Calculated properties

Interstitial copper (Cu(i)) in rhombohedral PtSi64 in R-3m, no. 166 was studied in the study of a defect (r2SCAN, against HSE06's band edges), where its mid-gap defect formation energy in the most favourable chemical-potential limit equals 1.10 eV and its formation energy of the interstitial with the Fermi level at midgap, referenced to the pure element equals 1.00 eV.
An aluminum-for-hafnium substitution (Al(Hf)) in tetragonal HfMgN2 in I41/amd, no. 141 was studied in the study of a defect (r2SCAN, against HSE06's band edges), where its mid-gap defect formation energy in the most favourable chemical-potential limit equals 1.84 eV.
Within the study of a defect (r2SCAN+rVV10, against HSE06's band edges), interstitial hydrogen (H(i)) in half-Heusler RhZrSb is found to have a mid-gap defect formation energy in the most favourable chemical-potential limit of 1.68 eV.
Within the study of a defect (r2SCAN, against HSE06's band edges), Si on As's site in Mg2Si2As3P in C2 is found to have a mid-gap defect formation energy in the most favourable chemical-potential limit of 1.65 eV and a formation energy of the defect on its preferred site (Fermi level at midgap, most favourable chemical potentials) of 1.65 eV.